Computed values

cubic Y2O3 (Ia-3), Sn migration by the interstitial mechanism, path: the lowest for long-range travel, charge +4 / HSE06 (remark: not checked against measurements) / migration energy barrier: 1.75 eV / pressure derivative of the migration barrier, dE_m/dP: 8.2 Å³ / rate of change of the diffusion barrier with equibiaxial tensile strain in the (001) plane, lowest value over orientations: -313 meV/% / strain derivative of the migration barrier for biaxial strain in the (001) plane (tensile positive), maximum over orientations: 71 meV/% / minimum strain derivative of the migration barrier over orientations, uniaxial stress along [110] (tensile strain positive): -222 meV/% / highest change in migration barrier per unit tensile strain over all orientations, uniaxial stress along [110]: 131 meV/%
ZnTe (F-43m), Cl on Te's site at the Te core of the 30° Shockley partial, Burgers vector 1/6⟨112⟩, line along ⟨110⟩, glide plane (111), lowest core structure found, one defect per 17.3 Å of line / r2SCAN / Cl nearest-neighbour distance at the dislocation core (q = +1): 2.40 Å / q_Löwdin(Cl) at the dislocation core, defect charge q = +1: -0.65 e / lowest-energy site to core center distance (q = +1): 1.9 Å / excess Voronoi volume, in the undecorated dislocation core, of the lowest-energy site for defect charge +1: -0.3 %
amorphous In-Ga-Zn oxide (In:Ga:Zn = 3:1:1), O atom (bonded to 2 In and 2 Ga; to 2 In and 1 Ga without the defect; 3.46 Å from the defect) at interstitial H (charge -1; as a hydroxyl; nearest metals Ga at 2.5 Å, In at 2.7 Å, Ga at 2.7 Å, In at 2.9 Å and Ga at 3.1 Å) / HSE06 on r²SCAN geometries (remark: such values missed their lab check; a learned potential made the glass; it may ionize in a larger cell; metals trap two of the electrons, and in HSE06 such forms are almost never as stable as charge +1; includes a lasting rearrangement of the glass) / ¹⁷O quadrupolar coupling constant C_Q: 3.89 MHz
gas-phase proton-transfer reaction Ga(NH₂)F₂ + NH₃ → Ga(NH₂)₂F + HF / collision-limit rate theory on r²SCAN-D4//ωB97X-D3(BJ) (remark: the same calculation in ωB97M-V missed its lab check on rates; no saddle was found, and the real rate may be far lower; the pair may be trapped as a complex) / upper-bound log₁₀[k∞(100 °C)/(cm³ molec⁻¹ s⁻¹)]: -15.5 / upper-bound log₁₀[k∞(200 °C)/(cm³ molec⁻¹ s⁻¹)]: -14.0 / upper-bound log₁₀[k∞(300 °C)/(cm³ molec⁻¹ s⁻¹)]: -13.1 / upper-bound log₁₀[k∞(400 °C)/(cm³ molec⁻¹ s⁻¹)]: -12.3